Calculated properties

| Crystal | Symmetry | Method | Result | experiment |
|---|---|---|---|---|
| SrMgIn2 | Fm-3m | r2SCAN+D3(BJ) | volume 26.9 Å³/atom | - |
| LaMg₂ | Fd3̄m, No. 227 | HSE06 | computed band gap 0.00 eV | band gap 0 eV (C15, a metal, no gap) |